Formula  Symmetry  System  Method  Remark  Result
3C-carborundum  -  substitutional Fe on the Si site (FeSi), 3C polytype, charge +1, spin 1/2, about D2d symmetry, nucleus: Fe with 4 C at 1.89 to 1.90 Å, part of the defect and with the most spin  HSE06  transition-metal guests' couplings missed their lab check; the ground state is unsure; may be spin-contaminated; the orbital term is left out, and may be large  ⁵⁷Fe Fermi contact coupling -6.11 MHz; ⁵⁷Fe dipolar hyperfine parameter A_dip (A∥ = A_iso + 2A_dip) 21.4 MHz
gas-phase formation of SnH3Cl and BH2Cl from SnH2Cl2 and BH3 via ligand exchange  -  -  ωB97X-D3(BJ)  -  length of the reacting Sn–Cl bond in the first reactant 2.31 Å; Mayer bond order of the first reactant's reacting tin–chlorine bond 0.98; Sn Hirshfeld charge (first reactant) 0.52 e; length of the boron–hydrogen bond that reacts in the second reactant 1.20 Å; Mayer bond order of the second reactant's reacting boron–hydrogen bond 0.98; Hirshfeld charge on B in the second reactant 0.18 e
N substitution for O at the (100) twin boundary in m-HfO2  -  most stable site, charge -1, one solute atom per 1.10 nm²  r2SCAN  no finite-size charge correction  shortest N-Hf distance from the solute 2.12 Å; shortest N-O distance from the solute 2.57 Å; Bader charge of the N solute -1.76 e; N solute Voronoi volume 12.1 Å^3
hafnium(IV) silicate  I41/amd, tetragonal  P-F pair (PSi–FO), charge -1, spin 1/2, about C1 symmetry, nucleus: O with 1 P at 1.70 Å and 2 Hf at 2.11 to 2.16 Å, 1.7 Å from the atom with the most spin  HSE06  this charge is never the stable one  integrated p spin density inside the atomic PAW sphere 0.082 electrons
rutile cell of 16 TiO2 formula units in which 1 Sr and 2 Ta occupy Ti sites  -  lowest arrangement found, stress-free, space group P1, the ideal rutile cell's axes a ≤ b  PBEsol  not checked against measurements; the rutile cell can't hold a distortion that may lower it; undoped rutile TiO2 comes out much too soft; includes local shifts around the defects  polar displacement parallel to a averaged over titanium sites 0.059 Å; avg. Ti polar shift ∥ b 0.038 Å; average c-axis polar displacement of titanium atoms 0.070 Å
Rh(hfac)(CO)2 adsorbed on Rh(211) precovered with 5.6 CO per nm²  -  1.78 nm² cell, hfac: hexafluoroacetylacetonate  rev-vdW-DF2  this method missed its lab check on clean surfaces; it binds differently on the clean surface  adsorption energy relative to that on the clean surface (positive = destabilized) 1.41 eV
bare NiSi(010), in the setting Pnma, whose b is the shortest axis  -  recoil ejection of Si from the surface, kick 25° from the outward normal at a random open azimuth to the Si atom, which has 4 Si-Ni and 1 Si-Si bonds to the surface and lies 0.01 Å below the highest atom, 1.13 nm² cell at 0 K, one trajectory after a recoil of 9.137 eV  r²SCAN molecular dynamics  -  perpendicular kinetic energy E_⊥ of Si at 8.03 fs 7.05 eV; perpendicular kinetic energy E_⊥ of Si at 15.21 fs 6.28 eV; perpendicular kinetic energy E_⊥ of Si at 22.84 fs 5.25 eV; perpendicular kinetic energy E_⊥ of Si at 31.05 fs 4.03 eV; perpendicular kinetic energy E_⊥ of Si at 41.58 fs 2.79 eV; perpendicular kinetic energy E_⊥ of Si at 54.81 fs 1.82 eV
amorphous SiO2 with Si-CH3 at a density of 4.1 nm⁻²  -  one impact of a neutral 15 eV Ar atom, incident along the normal, on a line that passes 0.98 Å from H 1.2 Å above the top and 1.54 Å from H 1.4 Å above the top, slab at 0 K  r²SCAN molecular dynamics  one trajectory, not a mean; a learned potential made the glass  Ar projectile depth at deepest penetration (from the topmost host atom, positive downward) 0.17 Å; projectile–C distance of closest approach 2.21 Å; projectile–H distance of closest approach 1.84 Å; projectile–O distance of closest approach 2.83 Å; projectile–Si distance of closest approach 2.02 Å
gas-phase formation of SiBr3CH3 and In(CH3)2Br from SiBr4 and In(CH3)3 via ligand exchange  -  -  transition-state theory with Eckart tunneling on PW6B95-D3(BJ)//ωB97X-D3(BJ)  not checked against measurements  log10 k at 100 °C (high-pressure limit, k in cm³ molecule⁻¹ s⁻¹) -28.4; log10 k at 200 °C (high-pressure limit, k in cm³ molecule⁻¹ s⁻¹) -25.7; log10 k at 300 °C (high-pressure limit, k in cm³ molecule⁻¹ s⁻¹) -23.9; log10 k at 400 °C (high-pressure limit, k in cm³ molecule⁻¹ s⁻¹) -22.6
In substituting for Hf near the a-HfO2/a-InGaZn4O7 interface  -  6.0 Å into the amorphous HfO2 from interface 2, at a site bonded to 6 O  HSE06  one site in one model  net spin moment of the cell at charge +1 0.00 Bohr magnetons; d_min of the In atom (bond to O, q = +1) 2.015 Å; IAO charge of the In atom, charge state +1 1.16 e
uncovered GaAs(110)  -  band of the Ga-O stretch of O bonded to Ga and Mo (mixed with the skeletal bend at Mo bonded to As, Cl and two O; skeletal bend at Ga bonded to three As and O; one mode per cell) at the reacting site after the step MoO2Cl2 → MoO2Cl* + Cl*, 1.4 nm² cell  PBEsol  the product may have lower forms  harmonic vibrational wavenumber ν̃ 316 1/cm
regular Sn-Al bond with added F near the interface of amorphous Al2O3 on SnO(001)  -  0.7 Å into the SnO from interface 1  HSE06+D3(BJ)  one site in one model; shallow levels aren't counted; the passivant doesn't stay bonded at the defect  stable charge state q for E_F anywhere in the SnO band gap -1 e